[HSE06 on r2SCAN geometries] low-density amorphous InGaZnO4 (5.24 g/cm³), O atom (bonded to 2 In, 1 Ga and 1 Zn; 2.84 Å from the defect) at an O vacancy holding two H (charge 0; as two H on metals; the missing O was bonded to 2 Ga and 1 Zn; nearest metals Ga at 1.9 Å, Zn at 2.1 Å, Ga at 2.2 Å, In at 3.4 Å and Ga at 3.7 Å) (remark: such values missed their lab check; a learned potential made the glass): quadrupole coupling C_Q of ¹⁷O = -1.85 MHz
[DD-PBE0 on HSE06 geometries] 4H-silicon carbide, F–B defect pair (F_C–B_C), 4H polytype, charge +1, spin 1/2, on the quasi-cubic site of C and the quasi-cubic site of C, about C1 symmetry, nucleus: Si with 4 C at 1.87 to 1.90 Å, 3.12 Å from the atom with the most spin (remark: this charge is never the stable one): net spin on the atom (in its Voronoi cell) = 0.017 electrons
[DD-r2SCAN] A-lanthana, vacancy–vacancy defect pair (V_O–V_La), most stable geometry for each charge state (remark: not checked against measurements): relaxation volume (charge -1, Fermi level at the valence band top) = 7.3 Å³, relaxation volume (charge -1, Fermi level at the conduction band bottom) = 6.8 Å³, slope of the formation energy with tensile biaxial strain in the (001) plane (charge -1, Fermi level at the valence band top) = -52 meV/%, slope of the formation energy with tensile strain under uniaxial stress along [100] (charge -1, Fermi level at the valence band top, minimum over orientations) = -13 meV/%, slope of the formation energy with tensile strain under uniaxial stress along [100] (charge -1, Fermi level at the valence band top, maximum over orientations) = -5 meV/%
[r²SCAN] monoclinic ZrO2 (space group P21/c), Fe on Zr's site, in its lowest form at each charge (remark: the spin is unsure; the supercell may bias an open shell's anisotropy; not checked against measurements): slope of the formation energy with tensile biaxial strain in the (001) plane (charge 0) = 115 meV/%, slope of the formation energy with tensile strain under uniaxial stress along [100] (charge 0) = 17 meV/%
[HSE06-D3(BJ)//r2SCAN+rVV10] amorphous SiO2 with 4.1 OH per nm², reaction O-H* + Hf(NEtMe)4 → O-Hf(NEtMe)3* + HNEtMe (Hf(NEtMe)4 = tetrakis(ethylmethylamido)hafnium) at a full inhibitor layer of (dimethylamino)trimethylsilane (bound by SiMe3(NMe2) + H* → SiC3H9* + C2H7N; 2.8 per nm²), less one molecule per cell,, 1.45 nm² cell (remark: not checked against measurements; from a constrained structure, not a true saddle; one patch of a glass that a learned potential made; the slab has a lower form): transition-state energy (relative to the separated reactants) = -0.50 eV, activation barrier (from the adsorbed state) = 0.42 eV
[r2SCAN ΔSCF] zinc-blende GaAs (space group F-43m), interstitial N, charge +1, atom: As with 1 N at 1.90 Å and 3 Ga at 2.45 to 2.64 Å, 1.9 Å from the defect (remark: such values missed their lab check; one k-point can split like atoms by about 0.3 eV): core-level As 3d binding-energy shift (relative to the perfect crystal) = 1.01 eV, initial-state part of the As 3d shift (relative to the perfect crystal) = 1.02 eV, final-state (screening) part of the As 3d shift (relative to the perfect crystal) = -0.01 eV
[B3LYP-D4/C-PCM] aqueous cleavage of the Si-O bond of SiF-O at a corner of the cage Si4O6, whose other corners bear H (a cluster model of SiO2) by acid hydrolysis with H3O⁺, microsolvated by 3 extra waters, 1 mol/L etchant, associative route (remark: this method missed its lab check; probably too high, as the hydronium must stay beside the bond): Gibbs energy rise at 25 °C (between the two points that set ωB97M-V's barrier) = 60.5 kJ/mol
[r²SCAN] niobium (space group Im-3m), Zn_Nb at the (112) CTB, after a lateral shift from the ideal structure (remark: not checked against measurements; the reference site may not be converged): segregation energy (on the site nearest the fault plane, negative if bound) = -0.106 eV